Formula & Space group & Method & Shear elastic modulus [GPa] & Tensile modulus [GPa] \\
\hline
K4MgAu7 & P-3m1 & r²SCAN & 14 & 37 \\
Ag1 Al2 Br8 & C2/m & r2SCAN+rVV10 & 5 & 13 \\
Ag2 Li1 P3 S9 & C2/m & r2SCAN+rVV10 & 10 & 26 \\
As1 Bi3 Sr8 Te2 & C2 & r2SCAN+rVV10 & 22 & 54 \\
MgNi2F6 & P-31m & r2SCAN+U+rVV10 & 51 & 133 \\
Ni3 Pd9 Ti4 & P-6m2 & r²SCAN & 89 & 233 \\
Ac1 Ni1 O3 & Pm-3m & r²SCAN & 112 & 281 \\
In2 Li1 Se4 Tl1 & R-3m & r2SCAN+rVV10 & 28 & 70 \\
Ga2 Pb1 S4 & Fddd & r2SCAN+rVV10 & 25 & 65 \\
Be1 Ga1 P1 Se1 & R3m & r2SCAN+rVV10 & 54 & 133 \\
Bi1 Lu1 Na2 Te4 & P2/m & r2SCAN+rVV10 & 21 & 53 \\
RhPdCu2ZnAl3 & P4mm & r²SCAN & 58 & 155 \\